DFT results

r2SCAN-L run on Ba₂CoSbO₆ (space group Fm3̄m) (remark: not the ground state) finished: computed energy band gap = 0.00 eV
HSE12s run on SrNi₂As₂ (space group I4/mmm) finished: N(E) within ~0.2 eV of EF = 0.355 states/eV per atom
PET-OMat-S (machine-learned potential) run on CsBeCl₃ (space group C2/m) finished: bulk elastic modulus = 9 GPa
r2SCAN run on K₂Tl₃InBr₆ (space group C2), +0.5% biaxial strain in the (001) plane finished: lattice constant a = 8.173 angstrom, unit-cell edge length b = 14.24 angstrom, c lattice constant = 8.085 angstrom, theoretical density = 4.821 g cm⁻³, mean nearest-neighbour distance = 3.304 angstrom, shortest Br–neighbor distance in the first coordination shell = 3.288 angstrom
r2SCAN run on AgPbBr₃ (space group Pm) finished: lattice constant a = 6.018 angstrom, unit-cell edge length b = 4.449 angstrom, c lattice constant = 7.491 angstrom, theoretical density = 4.987 g cm⁻³, mean nearest-neighbour distance = 2.823 angstrom, interaxial angle β in the conventional cell = 112.9 deg
SG4 run on Ca₃SeC₃ (space group P6̄m2) finished: static k value = 17.5
r2SCAN+rVV10 run on GaPOS₃ (space group P1), +2.4% uniaxial strain along [001] finished: E_strained − E_unstrained = 1.160 meV/atom, uniaxial stress (+ tensile, − compressive) = 0.760 GPa
AM05 run on MgCuSi (space group P4/nmm) finished: N(E) within ~0.2 eV of EF = 0.276 states/eV per atom